GaMe3 adsorbed on bare NiSi(010), in the setting Pnma, whose b is the shortest axis, molecular adsorption, coverage 0.89 nm⁻² / r²SCAN+rVV10 (remark: the thin slab distorts; the surface is metastable, as it has a lower form; at best metastable, as a reacted form is lower in r2SCAN+rVV10) / shortest bond from adsorbate Ga to surface Ni 2.50 Å / shortest bond from adsorbate C to surface Ni 2.10 Å / largest change in Ga-C bond length on adsorption 0.257 Å / largest change in C-H bond length on adsorption 0.011 Å